Calculated properties

r2SCAN+rVV10 run on hydroxylated bixbyite Y2O3(111) (3.1 bridging OH nm⁻²), reaction O-H* + InMe3 → O-InMe2* + CH4 (first ligand exchange), 1.94 nm² slab cell finished: new In-O bond length in the product = 2.21 Å